Calculated properties

potassium europium molybdenum oxide KEuMo<sub>2</sub>O<sub>8</sub> (space group P-1)
functional: HSE06
calculated E<sub>g</sub>^dir: 2.96 eV

C12H11Br2NO4 (space group P-1)
functional: r2SCAN+rVV10
energy spacing of the two uppermost valence bands: 0.01 eV